| Formula | Symmetry | Method | Mixing enthalpy with respect to R-3 Al6WO12 and R-3 In6WO12 [meV/atom] |
|---|---|---|---|
| AlIn5WO12 | P1 | DFT (PBEsol) | 16.92 |